First-principles data

At the HSE06 level, Mg3GaC (space group Pm-3m) shows a Poisson's ratio (Hill average) of 0.236, a longitudinal speed of sound in a polycrystal of 6.442 km/s, a transverse speed of sound in a polycrystal of 3.787 km/s and an elastic Debye temperature of 486.5 K.
According to PBEsol, SrYPt2 (space group Amm2) has a Poisson's ratio (Hill average) of 0.323, a longitudinal speed of sound in a polycrystal of 3.351 km/s, a transverse speed of sound in a polycrystal of 1.713 km/s and an elastic Debye temperature of 199.9 K.
At the vdW-DF2 level, BaRaCaSeO6 (space group F-43m) shows a Poisson's ratio (Hill average) of 0.242, a longitudinal speed of sound in a polycrystal of 5.386 km/s, a transverse speed of sound in a polycrystal of 3.140 km/s and an elastic Debye temperature of 417.0 K.
According to PBEsol, KTaF6 (space group Fm-3m) has a Poisson's ratio (Hill average) of 0.343.
At the MACE-MPA-0 (machine-learned potential) level, CuAl5O8 (space group F-43m) shows a Poisson's ratio (Hill average) of 0.304, a longitudinal speed of sound in a polycrystal of 9.098 km/s, a transverse speed of sound in a polycrystal of 4.829 km/s and an elastic Debye temperature of 757.3 K.
Experiment gives BeO (P63mc) a Poisson's ratio of 0.26 (ceramic, 99.5% BeO) and a Debye temperature of 1173 K (approximate). Experiment gives BeO (bromellite, P63mc) a longitudinal speed of sound of 12.05 km/s (polycrystal, 298 K, ultrasonic interferometry). Experiment gives BeO (wurtzite, P63mc) a transverse speed of sound of 7.279 km/s (298 K, Hill average from single-crystal constants, ultrasonic pulse). At the LDA level, BeO (space group Pm-3n) shows a Poisson's ratio (Hill average) of 0.282, a longitudinal speed of sound in a polycrystal of 11.04 km/s, a transverse speed of sound in a polycrystal of 6.077 km/s and an elastic Debye temperature of 1002 K.
At the r2SCAN level, Hf3TaN (space group Pm-3m) shows a Poisson's ratio (Hill average) of 0.255, a longitudinal speed of sound in a polycrystal of 4.801 km/s, a transverse speed of sound in a polycrystal of 2.755 km/s and an elastic Debye temperature of 351.6 K.
According to HSEsol, Ba2FeInO6 (space group Fm-3m) (remark: not the ground state) has a Poisson's ratio (Hill average) of 0.256, a longitudinal speed of sound in a polycrystal of 6.365 km/s, a transverse speed of sound in a polycrystal of 3.643 km/s and an elastic Debye temperature of 517.1 K.
According to PBEsol, Rb3Cr3Se5S (space group Cm) has a Poisson's ratio (Hill average) of 0.257, a longitudinal speed of sound in a polycrystal of 4.230 km/s, a transverse speed of sound in a polycrystal of 2.419 km/s and an elastic Debye temperature of 280.1 K.
At the PBEsol level, TiNbWAg (space group Pmmm) shows a Poisson's ratio (Hill average) of 0.343, a longitudinal speed of sound in a polycrystal of 5.042 km/s, a transverse speed of sound in a polycrystal of 2.464 km/s and an elastic Debye temperature of 324.7 K.
According to PBEsol, Mo2IrNi (space group Cmmm) has a Poisson's ratio (Hill average) of 0.292, a longitudinal speed of sound in a polycrystal of 6.070 km/s, a transverse speed of sound in a polycrystal of 3.288 km/s and an elastic Debye temperature of 455.8 K.
According to PBEsol, Ba2AuBi (space group Fm-3m) has a Poisson's ratio (Hill average) of 0.295, a longitudinal speed of sound in a polycrystal of 2.636 km/s, a transverse speed of sound in a polycrystal of 1.422 km/s and an elastic Debye temperature of 145.4 K.
According to PBEsol, RbMg3ZnPAs2 (space group Pmm2) (remark: doubtful: two programs disagree under PBEsol) has a Poisson's ratio (Hill average) of 0.320, a transverse speed of sound in a polycrystal of 1.895 km/s and an elastic Debye temperature of 219.6 K.
According to r2SCAN, Y3ZrO (space group Pm-3m) has a Poisson's ratio (Hill average) of 0.325.
According to PBEsol, LiZnAs (space group F-43m) (lattice parameters set to LiZnP values) has a Poisson's ratio (Hill average) of 0.269, a longitudinal speed of sound in a polycrystal of 5.596 km/s, a transverse speed of sound in a polycrystal of 3.148 km/s and an elastic Debye temperature of 421.7 K.
At the LDA level, AuSnSb (space group F-43m) shows a Poisson's ratio (Hill average) of 0.434, a longitudinal speed of sound in a polycrystal of 3.166 km/s, a transverse speed of sound in a polycrystal of 1.077 km/s and an elastic Debye temperature of 124.2 K.
At the PBEsol level, Lu6Al2O (space group Fm-3m) shows a Poisson's ratio (Hill average) of 0.230, a longitudinal speed of sound in a polycrystal of 3.801 km/s, a transverse speed of sound in a polycrystal of 2.252 km/s and an elastic Debye temperature of 267.6 K.
According to HSE06, MgNbCu4 (space group F-43m) has a Poisson's ratio (Hill average) of 0.320, a longitudinal speed of sound in a polycrystal of 5.137 km/s, a transverse speed of sound in a polycrystal of 2.642 km/s and an elastic Debye temperature of 365.6 K.
According to PBEsol, Fe2BC (space group Amm2) has a Poisson's ratio (Hill average) of 0.331, a longitudinal speed of sound in a polycrystal of 7.977 km/s, a transverse speed of sound in a polycrystal of 4.009 km/s and an elastic Debye temperature of 683.4 K.
At the PBEsol level, RhCu3 (space group Cmmm) shows a Poisson's ratio (Hill average) of 0.341, a longitudinal speed of sound in a polycrystal of 5.343 km/s, a transverse speed of sound in a polycrystal of 2.625 km/s and an elastic Debye temperature of 383.1 K.